Computed values

pair of (001) TiN electrodes separated by amorphous HfO₂ and amorphous SiO₂ (stack enriched in O by 1.7 atoms/nm²), N atom (bonded to 1 H at 1.02 Å and 5 Ti at 2.13 to 2.29 Å; bonded to the added H; in the electrode's outer plane against the amorphous HfO2) at interstitial H (1.0 Å outside the electrode's outer plane against the amorphous HfO2) in a stack | r2SCAN ΔSCF (remark: atoms' shifts narrowly missed their lab check; one small model of the interface; the stack has a lower, rebuilt form) | ΔBE (N 1s, same atom, with defect minus without) 0.82 eV
4H-SiC, substitutional platinum on the silicon site, 4H polytype, charge -1, spin 3/2, on the hexagonal site of Si, about C3v symmetry, nucleus: C with 3 Si at 1.84 Å and 1 Pt at 2.09 Å, 2.09 Å from the atom with the most spin | DFT-HSE06 | smallest-magnitude principal value of the ¹³C hyperfine tensor 6.98 MHz | middle principal component of the carbon-13 HFC tensor (ordered by magnitude) 6.98 MHz | principal ¹³C hyperfine coupling constant of largest magnitude 25.4 MHz | core-polarization contribution to the ¹³C isotropic hyperfine coupling constant -8.01 MHz
monoclinic HfO₂, substitutional selenium on the oxygen site, charge -1, spin 1/2, on the O site with 3 Hf at a mean 2.08 Å, about C1 symmetry, nucleus: Hf with 7 O at 2.04 to 2.26 Å, 6.71 Å from the atom with the most spin | r2SCAN on HSE06 geometries (remark: hardly checked against measurements for such a metal; the orbital term is left out, and may be large; the isotropic part lacks core polarization) | A_iso(¹⁷⁷Hf) 7.43 MHz | axial part (A∥ − A_iso)/2 of the ¹⁷⁷Hf hyperfine tensor 0.11 MHz
a-InGaZnO₄ model prepared by cooling at 270 K/ps, O atom (bonded to 3 In and 1 Ga; 3.69 Å from the defect) at an O vacancy with one H 4.0 Å away (charge +1; as H on metal; the missing O was bonded to 1 In and 2 Zn; the metals nearest to the vacant site are Zn at 1.8 Å, In at 2.2 Å, Zn at 2.3 Å, In at 2.8 Å and Ga at 3.1 Å) | DFT-r2SCAN (remark: not checked against measurements; a learned potential made the glass; includes a lasting rearrangement of the glass; without the cell's charged background, about 0.2 eV higher per unit of positive charge; with the core hole its sign may differ) | initial-state O 1s core-level binding energy shift relative to the O average in the defect-free film -0.13 eV | change in the atom's initial-state O 1s binding energy on introducing the defect 0.17 eV
alpha-Al₂O₃, defect pair of substitutional chlorine on the oxygen site and substitutional hafnium on the aluminum site, charge +1, spin 1/2, about C1 symmetry, nucleus: Al with 5 O at 1.77 to 2.04 Å and 1 Cl at 2.13 Å, 4.06 Å from the atom with the most spin | PBEsol on HSE06 geometries (remark: the isotropic part lacks core polarization) | isotropic hyperfine parameter a for ²⁷Al 76.0 MHz | axial part b of the aluminum-27 hyperfine interaction (A∥ = A_iso + 2b) 2.96 MHz
A-type La₂O₃, substitutional nickel on the lanthanum site, charge -1, spin 1, about C3v symmetry, nucleus: O with 1 Ni at 2.03 Å and 3 La at 2.41 to 2.48 Å, 2.03 Å from the atom with the most spin, mean of 3 alike | PBEsol on HSE06 geometries | ¹⁷O hyperfine coupling (Axx + Ayy + Azz)/3 -8.04 MHz | ¹⁷O anisotropic HFCC A_aniso (A∥ = A_iso + 2A_aniso) -3.60 MHz | quadrupolar coupling constant χ of oxygen-17 -2.89 MHz | net unpaired spin inside the atomic Voronoi polyhedron 0.084 electrons
β-Ga₂O₃(010), hydroxylated, terminal OH 5.8 nm⁻², bridging OH 5.8 nm⁻², reaction O-InEt2* + H2O → O-InEt(OH)* + C2H6 (co-reactant's ligand exchange; following O-H* + InEt3 → O-InEt2* + C2H6; the grafted In is bonded to one O and two OH of the surface), A = 1.37 nm² per surface cell | r2SCAN+rVV10 (remark: the saddle covers only a later part of the step) | transition-state interatomic distance of the In–O bond made in the reaction 2.37 Å | transition-state interatomic distance of the H–O bond made in the reaction 0.97 Å | transition-state interatomic distance of the H–C bond made in the reaction 1.37 Å | TS bond length of the shorter of the two O–H bonds that are cleaved 1.28 Å | R(O-H) in the transition-state geometry, longer of the two bonds broken 2.99 Å | TS bond length of the In–C bond that is cleaved 2.39 Å
diamond (C), magnesium at a substitutional site, M_tot = 1 μ_B at q = -1, M_tot = 0 μ_B at q = -2 | DFT-HSE06 (remark: such values missed their lab check) | Franck–Condon relaxation energy in charge state -1 after a vertical transition from charge state -2 0.13 eV | electron–phonon coupling strength (Huang–Rhys factor) in charge state -1, from the geometry of charge state -2 1.3 | 1D effective phonon energy ħΩ, charge -1, -1/-2 CCD 100 meV | Franck–Condon relaxation energy in charge state -2 after a vertical transition from charge state -1 0.14 eV | electron–phonon coupling strength (Huang–Rhys factor) in charge state -2, from the geometry of charge state -1 1.4 | 1D effective phonon energy ħΩ, charge -2, -1/-2 CCD 106 meV
H_i defect in amorphous In-Hf oxide, cation ratio In:Hf = 5:1, H bound to a pair of In atoms at distances of 1.85 and 1.90 Å, q = -1, no O closer to H than the one at 2.47 Å | DFT-r2SCAN (remark: a learned potential made the glass; this method's wavenumbers just missed their lab check) | frequency of the highest harmonic H mode 1630 1/cm | net atomic charge of H from Bader analysis -0.46 e
a parallel bilayer of GaS sliding from AbbA BccB to AbbA CaaC stacking, at +2% biaxial strain, sites lettered from the bottom, anions in capitals | DFT (LDA) (remark: not checked against measurements) | cell parameter a (kept at the isolated-layer value, including the applied strain) 3.603 Å | electrostatic potential step change (top − bottom, in vacuum) 34.1 mV | 2D switchable OOP polarization (half the absolute change in dipole moment per area) 0.151 pC/m | sliding energy barrier 15.43 meV per unit cell | areal sliding energy barrier 1.373 meV/Å² | theoretical shear strength for interlayer slip 340 MPa
N-terminated ε-TaN(10-11) with one Ta atom 0.9 Å below the surface replaced by Ga | RPBE on rescaled rev-vdW-DF2 geometries (remark: the same calculation in rev-vdW-DF2 missed its lab check on pure metals; metastable, as a structure with a displaced host atom lies lower) | E_form(Ga_Ta) with respect to GaH₃(g) − 3/2 H₂(g) and solid Ta 1.13 eV | solute segregation energy (zero at the corresponding site 3.3 Å deep, negative where this site is more stable) -1.01 eV
wurtzite AlN in P63mc, Hf on Al's site next to Y on Al's site, charge -1, spin 1, about Cs symmetry, nucleus: Hf with 5 N at 2.08 to 2.85 Å, part of the defect and with the most spin | DD-PBE0 on HSE06 geometries | net unpaired spin inside the atomic Voronoi polyhedron 0.650 electrons